HSE06 ΔSCF gives a Si atom (bonded to 3 O at 1.63 to 1.64 Å and 1 Si at 2.41 Å; 1.4 Å from the defect's centre; 2.6 Å into the amorphous SiO2 from the interface at the Si face (0001) of 4H-SiC) at an O vacancy (charge 0; 2.7 Å into the amorphous SiO2 from the interface at the Si face (0001) of 4H-SiC) in a stack of SiO2 on the polar faces of 4H-SiC (remark: atoms' shifts narrowly missed their lab check; one small model of the interface; the frozen core made Si's shifts 12% too large in test molecules) a core-level Si 2p binding-energy shift (relative to the same atom without the defect) of -0.65 eV.

r²SCAN ΔSCF on HSE06 geometries gives a Si atom (bonded to 1 O at 1.62 Å and 3 Si at 2.31 to 2.32 Å; bonded to the added O; 8.7 Å into the Si from the other interface) at interstitial O (charge 0; 8.1 Å into the Si from the interface) in a stack of SiO2/Si(001) (biaxial strain: 1.5%, compressive) (remark: atoms' shifts narrowly missed their lab check; one small model of the interface; the frozen core made Si's shifts 12% too large in test molecules) a core-level Si 2p binding-energy shift (relative to the mean line inside the Si without the defect) of 0.58 eV.